Simulation summary

* RuAl(001)/PbTiO₃(001)/RuAl(001) capacitor (P4mm film, Ru-terminated electrodes) under short-circuit boundary conditions, 17 cation planes thick, ending in TiO2, CsCl-type RuAl strained to fit the film, abrupt single-domain model, planes counted from the interface that the polarization points away from: r2SCAN+rVV10 (remark: not checked against measurements; the electrode is strained by up to 8.0%) mean cation Bader charge in cation plane 1 2.20 e, mean cation Bader charge in cation plane 2 1.43 e, mean cation Bader charge in cation plane 3 2.30 e, mean cation Bader charge in cation plane 4 1.43 e, mean cation Bader charge in cation plane 5 2.30 e, mean cation Bader charge in cation plane 6 1.43 e
* Ta(110)/Cu(111) bcc/fcc interface, listed from the bottom up, matched at 10:14 surface cells, strained by up to 1.6%, each crystal's close-packed rows turned from the last one's by 9°: r2SCAN + Landauer transport (remark: this method missed its lab check; an idealized interface) specific resistance 0.887 fΩ m², mean electron reflection probability (incident from the lower Ta) 64.1 %, mean electron reflection probability (incident from the upper Cu) 45.0 %, Landauer conductance per area 0.6148 ×10¹⁵ S/m²
* α-Al₂O₃ (R3̄c), Mo at the Al position, charge +3: PBEsol (partly with r2SCAN force constants) + T-matrix (remark: not checked against measurements; the defect's scattering is probably a little low; a weak resonance can come from the cell's size) resonant phonon-scattering frequency 4.0 THz
* the reaction SiCl2* → SiCl* + Cl* on Co/Si-terminated CoSi(100): optB88-vdW//rev-vdW-DF2 (remark: the same calculation in rev-vdW-DF2 missed its lab check; the saddle has no imaginary mode on a rigid slab) activation barrier from the adsorbed reactant 0.22 eV, energy of the transition state relative to the gas-phase reactant -2.07 eV
* non-crystalline SrTiO₃, reaction Ti-O + H2O → Ti-OH + H-O of one molecule with one Ti-O bond, at one 1.78 Å bond picked as typical, with the attacked Ti bonded to 4 O, and the leaving O to 1 Ti and 3 Sr at angles of 99°, 108° and 133° to the bond: r2SCAN+rVV10 (remark: this method missed its lab check on reaction energies; a learned potential made the glass; other bonds change too; the search is unsure in glasses with a metal; the attacked bond doesn't fully break) free energy of reaction (each gas at 1 bar, 25 °C) 0.37 eV, free energy of reaction (each gas at 1 bar, 400 °C) 1.01 eV, free energy of reaction (each gas at 1 bar, 900 °C) 1.82 eV
* amorphous multicomponent oxide with In, Ga and Zn cations in a mole ratio of 1:3:6, O atom (bonded to 2 In and 1 Ga; 3.92 Å from the defect) at an O vacancy (charge +2; the missing O was bonded to 1 In and 3 Zn; nearest metals Zn at 2.2 Å, In at 2.4 Å, Zn at 2.8 Å, Ga at 3.0 Å and Zn at 3.0 Å): HSE06 on r2SCAN geometries (remark: such values missed their lab check; a learned potential made the glass) quadrupole coupling C_Q of ¹⁷O 4.62 MHz
* O⁺ fragment ion production via e⁻ + RhOF₂ → RhF₂ + O⁺ + 2e⁻ in the gas phase: B2GP-PLYP-D3(BJ)//ωB97X-D3(BJ) (remark: not checked against measurements) thermochemical threshold energy at 0 K 17.12 eV
* surface-hydroxylated m-HfO₂(1̄11) (2.3 OH_t and 2.3 OH_br per nm²), N atom (in C6H17HfN2O; bonded to 2 C and Hf) of the adsorbed product of the step O-Hf(NEtMe)3* + H2O → O-Hf(NEtMe)2(OH)* + HNEtMe (earlier: Hf(NEtMe)4 binds at O-H and loses NEtMe as HNEtMe), coverage 0.76 per nm²: HSE06 ΔSCF on r2SCAN+rVV10 geometries (remark: its lab check passed, but had no case like this; the product may have lower forms) core-level N 1s binding energy (from the vacuum level of the adsorbate-free surface, calibrated to one measured line) 402.68 eV
* Ru (P6₃/mmc), Zr on Ru's site at the top of the slip by 1/3[1-100] on (0001): r2SCAN (remark: not checked against measurements; the reference site may not be converged) segregation energy (on the site nearest the fault plane, negative if bound) -0.712 eV, change in the fault energy per 1% of sites (estimated for a dilute random solution) -36.1 mJ/m²
* model native oxide of Cu: Cu₂O(100), bridging OH coverage 5.6 per nm², Mo(C6H6)2 adsorbed, 1.43 nm² cell, gas at 10 Pa: transition-state theory on rev-vdW-DF2//r2SCAN+rVV10 (remark: not checked against measurements; a structure isn't fully relaxed) log10 of the equilibrium fractional coverage by the intact molecule, ignoring reactions (250 °C) -6.5
* AlClI₃* → AlClI₂* + I* on the Al-terminated Al₃Ta(110) surface: RPBE//rev-vdW-DF2 (remark: a bond is so stretched that an adsorbate may be little more than its pieces) activation barrier from the adsorbed reactant 0.02 eV
* 180° domain wall on (010) in ferroelectric orthorhombic Pca2_1 Hf₀.₅Zr₀.₅O₂ with Sr substituted for Hf at the wall, with the tetragonal pattern reversed and the polar layers in register, which is locally Pbca, cations ordered in planes that alternate along c, charge -2, defect at (0, 0, 0) of the non-polar parent's cell, one defect per 53 Å² of wall: HSE06 on r2SCAN+rVV10 geometries (remark: not checked against measurements; uncorrected for its images' field, which can attract the wall) binding energy to the wall (positive if they attract) 0.114 eV, size of its energy difference between the two domains 0.000 eV